Simulation summary

crystal; space group; case; method; remark; result
the reaction CHOH* → CH* + OH* on Al-terminated Al3Ti(110); -; -; r2SCAN+rVV10//rev-vdW-DF2; not checked against measurements; reaction energy (each species adsorbed separately) -2.03 eV
one Ta atom on a free-standing trigonal-prismatic (1H) MoS2 monolayer with two adjacent S top-bottom pairs missing; -; -; rev-vdW-DF2 on r2SCAN+rVV10 geometries; "the same calculation in r2SCAN+rVV10 missed its lab check; a lower state that displaces an atom of the sheet isn't counted"; "binding energy (at its deepest site, against the free atom, positive if bound) 7.30 eV; energy relative to an adatom on the pristine sheet (at its deepest site) -4.13 eV"
SiO2 glass with six Si atoms per OH group (represented by Si36O75H6); -; reaction Si-OH + HCl → Si-Cl + H2O of one molecule with one Si-OH bond, single typical site, bond length 1.62 Å, target Si coordination: 4 O, leaving O coordination: 1 H and 1 Si, angle to the bond at O: 114°; r2SCAN+rVV10; the glass is a bond-switching model; "theoretical gap of the cell at Γ (before the molecule comes) 6.12 eV; theoretical gap of the cell at Γ (with the molecule beside it, before it reacts) 5.99 eV; theoretical gap of the cell at Γ (in the product) 6.25 eV"
neutral Ru atom interacting with a neutral Rh atom in vacuum; -; state: lowest found, energy reference: free atoms; scalar-relativistic LDA; not checked against measurements; "interaction energy (0.3 Å apart) 11537.5 eV; interaction energy (0.35 Å apart) 7929.2 eV; interaction energy (0.4 Å apart) 5451.6 eV; interaction energy (0.45 Å apart) 3859.2 eV; interaction energy (0.5 Å apart) 2826.3 eV; interaction energy (0.6 Å apart) 1609.6 eV"
SiO2 on the polar faces of 4H-SiC; -; "C atom (bonded to 4 Si at 1.86 to 1.90 Å; 3.1 Å from the defect's centre; 6.4 Å into the 4H-SiC from the interface at the Si face (0001) of 4H-SiC) at Si on C's site (charge 0; 6.4 Å into the 4H-SiC from the interface at the Si face (0001) of 4H-SiC) in a stack"; PBEsol ΔSCF on HSE06 geometries; "atoms' shifts narrowly missed their lab check; one small model of the interface"; "core-level C 1s binding-energy shift (relative to the same atom without the defect) -0.05 eV; initial-state part of the C 1s shift (relative to the same atom without the defect) 0.00 eV; final-state (screening) part of the C 1s shift (relative to the same atom without the defect) -0.05 eV"
bixbyite indium oxide; Ia-3, #206; C–vacancy complex (C(O)–V(O)), charge state +1, total spin 1/2, approximate point group C1; DD-PBE0 on HSE06 geometries; this charge is never the stable one; "net spin on all the C atoms 0.73 electrons; net spin on all the In atoms 0.05 electrons; net spin on all the O atoms 0.21 electrons"
(Zn, Si)-codoped w-AlN with Zn on 16.7% and Si on 16.7% of cation sites; -; (0001) film, -2% epitaxial strain, one Al32Zn8Si8N48 SQS supercell; GGA-PBEsol; the same calculation in r2SCAN+rVV10 missed its lab check; "optical permittivity perpendicular to c 4.81; optical permittivity along c 5.11"
amorphous HfO2; -; reaction Hf-O + HBr → Hf-Br + H-O of one molecule with one Hf-O bond, at one 2.21 Å bond picked for a low transition state, with the attacked Hf bonded to 7 O, and the leaving O to 3 Hf at angles of 93° and 122° to the bond, before the molecule comes; r2SCAN+rVV10; a learned potential made the glass; "Bader charge of the attacked Hf 2.66 e; Bader charge of the leaving O -1.29 e"
neutral Si atom interacting with a neutral Pb atom in vacuum; -; state: lowest found, energy reference: free atoms; scalar-relativistic PBE0; "not checked against measurements; lacks spin-orbit coupling, which matters here"; "interaction energy (1.6 Å apart) 9.681 eV; interaction energy (1.8 Å apart) 2.811 eV; interaction energy (2 Å apart) -0.340 eV; interaction energy (2.2 Å apart) -1.904 eV"
dangling bond on an As atom bonded to one Al, one Ga and one In, near the interface of Al₂O₃ with As-terminated In₀.₅Ga₀.₅As(001); -; 1.0 Å into the In0.5Ga0.5As from interface 2, the lower As-terminated (001) face of In0.5Ga0.5As against Al2O3, total charge 0, reaction: As• + H2 → As-H + H; r2SCAN + harmonic transition-state theory; "one path at one site in one model; the released atom ends up bonded, not free; the end is hardly a minimum; only H's modes are counted, with one too many at the saddle; no tunnelling; not checked against measurements"; "kinetic isotope effect on the reverse rate, hydrogen over deuterium (at 125 °C) 1.6; kinetic isotope effect on the reverse rate, hydrogen over deuterium (at 400 °C) 1.3"
gaseous [GaI3]2; -; name: gallium triiodide dimer; ωB97M-V//ωB97X-D3(BJ); not checked against measurements; "adiabatic ionization energy (the cation is rearranged) 8.52 eV; adiabatic electron affinity (the anion is rearranged) 2.68 eV"
isolated Mo adatom on 2 ML of pseudomorphic Cu on Rh(111); -; -; transition-state theory on PBEsol; "not checked against measurements; the adatom is metastable, as it's lower once it enters or rearranges the surface; a lower route may have been missed; functionals disagree on its spin; the added element's arrangement is assumed; only a scale, as the barrier is under 3 kT"; "rate per path of hopping in the easiest direction (250 °C) 5.1e+11 s⁻¹; rate per path of hopping in the easiest direction (400 °C) 9.2e+11 s⁻¹"
clean Co(0001) surface; -; "F atom (in F4S; bonded to S; F-S 1.55 Å; one of 2 alike) of reacted SF6 (split into F4S (on Co) and 2 × F (on Co)), adsorbate coverage of 1.19 per nm²"; r2SCAN+rVV10; other products may be lower; height above the adsorbate-free surface's top heavy atom 4.1 Å
gaseous Sn(NHMe)(NEtMe); -; name: (ethylmethylamido)(methylamido)tin; ωB97X-D3(BJ); -; zero-point energy 4.480 eV
dissociation of adsorbed CH2N into adsorbed HCN and H on the Hf/N-terminated HfN(100) surface; -; -; harmonic transition-state theory on RPBE//rev-vdW-DF2; the program warned about an electronic state; "log10 of the forward rate constant in s⁻¹ (200 °C) 3.3; log10 of the forward rate constant in s⁻¹ (300 °C) 4.7; log10 of the forward rate constant in s⁻¹ (400 °C) 5.7; log10 of the backward rate constant in s⁻¹ (300 °C, per site at unit coverages) 5.4"
the reaction MoO2(NH)Br2* → MoO2Br2* + NH* on Mo/N-terminated β-Mo2N(001); -; -; RPBE//rev-vdW-DF2; this method puts whole depositions too far uphill; reaction energy (each species adsorbed separately) -1.05 eV
unfunctionalized TiN(100); -; ordered monolayer of the carboxylic acid C9H18O2 (R-COOH → RCOO* + ½ H2, R = octyl), molecular coverage 3.74 nm⁻², 1 per periodic cell; BEEF-vdW on rev-vdW-DF2 geometries; "this kind of calculation missed its lab check; such changes were mostly too negative"; change in work function on coating 0.28 eV
reduced-density amorphous InGaZnO4 (ρ = 4.75 g cm⁻³); -; "O atom (bonded to 1 In, 1 Ga and 1 Zn; 3.41 Å from the defect) at interstitial H (charge -1; as H on metal; nearest metals Ga at 1.5 Å, In at 3.0 Å, Ga at 3.2 Å, Ga at 3.4 Å and Ga at 3.5 Å)"; HSE06 on r2SCAN geometries; "such values missed their lab check; a learned potential made the glass; usually not the lowest form at this charge; the sign means little, as η is near 1"; quadrupole coupling C_Q of ¹⁷O -3.93 MHz
structural model 2 of the Si(001)/SiO2 interface; -; Si dangling bond (backed by three Si, a centre of the Pb family) near the interface, 1.2 Å into the Si from interface 2, total charge 0, reaction: Si-H + HF → Si-F + H2; r2SCAN+rVV10; "one path at one site in one model; not checked against measurements"; forward barrier 1.57 eV
In-Zn-O in the amorphous phase (In:Zn at. ratio 1:1); -; "Zn atom (bonded to 4 O; 3.03 Å from the defect) at an O vacancy holding one H (charge +1; as H on metal; the missing O was bonded to 1 In and 3 Zn; nearest metals Zn at 1.9 Å, Zn at 2.0 Å, Zn at 2.2 Å, In at 2.4 Å and Zn at 3.0 Å)"; r²SCAN; "not checked against measurements; a learned potential made the glass; without the cell's charged background, about 0.2 eV higher per unit of positive charge; with the core hole its sign may differ"; "initial-state Zn 1s binding-energy shift (relative to its element's mean in the defect-free film) -0.24 eV; initial-state Zn 1s binding-energy shift (relative to the same atom without the defect) -0.15 eV"
amorphous In-Ga-Zn-O (In:Ga:Zn = 4:1:1); -; "O atom (bonded to 4 In; 2.80 Å from the defect) at interstitial H (charge -1; as a hydroxyl; nearest metals Ga at 2.4 Å, In at 2.6 Å, In at 2.7 Å, In at 2.8 Å and In at 3.2 Å)"; r²SCAN; "not checked against measurements; a learned potential made the glass; metals trap two of the electrons, and in HSE06 such forms are almost never as stable as charge +1; includes a lasting rearrangement of the glass; without the cell's charged background, about 0.2 eV higher per unit of positive charge; with the core hole its sign may differ"; "initial-state O 1s binding-energy shift (relative to its element's mean in the defect-free film) -0.31 eV; initial-state O 1s binding-energy shift (relative to the same atom without the defect) -0.23 eV"
V2Al5Ge5; Cmcm; r2SCAN structure, axes a < c < b; LAK; -; "ballistic conductance per area (across the (001) plane) 0.277 ×10¹⁵ S/m²; ballistic conductance per area (across the (100) plane) 0.203 ×10¹⁵ S/m²; ballistic conductance per area (across the (010) plane) 0.253 ×10¹⁵ S/m²; ballistic conductance per area (across the (110) plane) 0.219 ×10¹⁵ S/m²; ballistic conductance per area (across the (101) plane) 0.226 ×10¹⁵ S/m²; ballistic conductance per area (across the (011) plane) 0.274 ×10¹⁵ S/m²"
m-ZrO2(-111) hydroxylated with 4.5 bridging OH nm⁻²; -; reaction O-H* + HfCp(OMe)3 → O-Hf(C5H5)(OMe)2* + MeOH (HfCp(OMe)3 = (cyclopentadienyl)trimethoxohafnium), cell footprint 1.33 nm²; r2SCAN+rVV10; -; "H-O distance at the transition state (a bond that the reaction forms) 1.42 Å; Hf-O distance at the transition state (a bond that the reaction forms) 2.05 Å; O-H distance at the transition state (a bond that the reaction breaks) 1.06 Å; lower bound on the transition state's imaginary frequency 102 cm-1"
In-Zn-O in the amorphous phase (In:Zn at. ratio 1:3); -; "12 O atoms (those within 4 Å of the defect) at an O vacancy (charge 0; the missing O was bonded to 2 In and 2 Zn; nearest metals Zn at 1.6 Å, In at 2.0 Å, Zn at 2.2 Å, In at 2.6 Å and Zn at 2.7 Å)"; r²SCAN; "not checked against measurements; a learned potential made the glass; it may ionize in a larger cell"; mean initial-state O 1s binding-energy shift (relative to the same atoms without the defect) 0.04 eV